DFT results

InGaZnO₄ [#10], Li dopant on a Zn site neighboring the F interstitial, Ga and Zn ordered in rows, charge +1, spin 3/2, about C1 symmetry, nucleus: O with 2 Ga at 1.85 to 2.10 Å, 3.9 Å from the atom with the most spin; HSE06; oxygen-17 hyperfine interaction tensor eigenvalue closest to zero: 15.9 MHz; principal component of A(¹⁷O) with the second-largest magnitude: 16.3 MHz; ¹⁷O HFC principal value Aii (greatest in magnitude): -81.3 MHz; core-polarization contribution to the ¹⁷O isotropic hyperfine coupling constant: 28.2 MHz
Si₃H₈* → SiH₃SiH₂SiH₂* + H* elementary reaction on Si-terminated CoSi₂ ((111) facet) with 3.4 ethylcyclopentadienyl groups per nm² preadsorbed, A = 1.49 nm²; optB88-vdW//rev-vdW-DF2 (remark: the same calculation in rev-vdW-DF2 missed its lab check on clean surfaces' barriers; the layer has a lower arrangement that the search missed; the barrier may be too high, as the path starts above the reactants' lowest state; the clean surface's cell may differ in width; the clean surface's value is doubtful); difference in gas-referenced transition-state energy between the covered and clean surfaces (covered − clean): 1.66 eV
Ta₂N [#162], one excess Cr atom, on a N site, having kicked out the N atom; r2SCAN; net Bader charge of chromium: -0.74 e; magnetic moment on the Cr atom: 0 μB; relaxation volume ΔV_rel: 16.0 Å^3; d_min(Cr-N): 2.12 Å; d_min(Cr-Ta): 2.35 Å
amorphous In-Zn oxide (In:Zn = 1:1), Zn atom (bonded to 5 O; 3.46 Å from the defect) at an O vacancy with one H 4.1 Å away (charge -1; as H on metal; the missing O was bonded to 2 In and 2 Zn; the metals nearest to the vacant site are Zn at 1.6 Å, In at 1.8 Å, In at 2.5 Å, In at 3.1 Å and Zn at 3.3 Å); r2SCAN (remark: such values missed their lab check; a learned potential made the glass; metals trap two of the electrons, and in HSE06 such forms are almost never as stable as charge +1); nuclear quadrupole coupling constant C_Q of ⁶⁷Zn: -15.6 MHz; electric-field-gradient (EFG) asymmetry η: 0.44
beta-Si₃N₄, C dopant on a Si site neighboring a Hf dopant on a Si site, total magnetic moment 0 μB for q = -2 and 1 μB for q = -3; DD-r2SCAN (remark: it has rearranged away from the named sites; such barriers missed their lab check, and real ones can be far lower); Marcus barrier for electron capture in charge state -2: 0.18 eV
transition state of the gas-phase protolysis Ru(C2H5)Cp(CO)2 + CH3CH2OH → Ru(CH3CH2O)Cp(CO)2 + C2H6, S = 0 pathway; ωB97X-D3(BJ); bond-forming H···C distance: 1.30 Å; Mayer bond order of the forming H-C bond: 0.52
clean W(110) surface, O atom (in C5H13O2Si; bonded to C and Si, and to W of the surface; one of 2 alike) of reacted Si(nPr)(OMe)3 (split into C5H13O2Si (on W) and CH3O (on W)), surface coverage 0.67 nm⁻²; r2SCAN+rVV10 (remark: other products may be lower); d_O-C: 1.43 Å; d_O-Si: 1.74 Å; O–W(surf) bond length: 2.18 Å; height h above the top non-H atom of the adsorbate-free slab: 2.3 Å
dissociation of adsorbed HCHO into adsorbed CH₂ and O on Mo(110) at an EtCp precoverage of 2.3 nm⁻², A = 1.75 nm²; harmonic transition-state theory on r2SCAN+rVV10//rev-vdW-DF2 (remark: the same calculation in rev-vdW-DF2 missed its lab check on clean surfaces' barriers; any barrier to entering the layer is left out); log10 of the reactive sticking probability at 300 °C, assuming no blocking by the layer: 0.0